{"compound": "4H-SiC", "space_group": "P63mc", "system": "W on C's site, 4H polytype, hexagonal (h) C site, neutral, W relaxed off the site, like an interstitial beside a vacancy", "method": "DFT-PBEsol", "remark": "from a small supercell, whose images affect the defect strongly", "d(W–Si) for the 4th closest Si atom among the neighbours of W and of its initial site [angstrom]": 2.68, "stretching constant k(W–Si) for the 4th nearest Si among atoms neighboring W or its starting site [eV/Å²]": 0.9}